Simulation summary

With PBEsol on HSE06 geometries, we obtain for the Si–S complex (Si_Hf–S_O) in monoclinic hafnium dioxide (charge -1, spin 1/2, on the O site with 4 Hf at a mean 2.20 Å, about C1 symmetry, nucleus: S with 1 Si at 2.26 Å and 3 Hf at 2.46 to 2.50 Å, part of the defect, 2.26 Å from the atom with the most spin) (remark: this charge is never the stable one; the isotropic part lacks core polarization) an isotropic ³³S hyperfine constant of 101 MHz and an anisotropic ³³S hyperfine parameter b (A∥ = a + 2b) of 4.79 MHz.
Calculations on the reaction O-SnMe(NMe2)2* + NH3 → O-SnMe(NH2)(NMe2)* + HNMe2 (co-reactant's ligand exchange; following O-H* + SnMe(NMe2)3 → O-SnMe(NMe2)2* + HNMe2; the grafted Sn is bonded to one O of the surface) on α-cristobalite SiO2(101) with 4.9 single silanols per nm² (1.63 nm² cell) with rev-vdW-DF2//r2SCAN+rVV10 (remark: r2SCAN+rVV10 missed its lab check on barriers; a barrierless path may exist) yield an E_act (adsorbed reactants → TS) of 0.40 eV, a transition-state energy relative to the separated reactants of -0.22 eV, an activation barrier for the reverse reaction, starting from the adsorbed products of 0.59 eV and an overall activation energy (maximum energy increase from any state to any later state, including desorption) of 0.87 eV.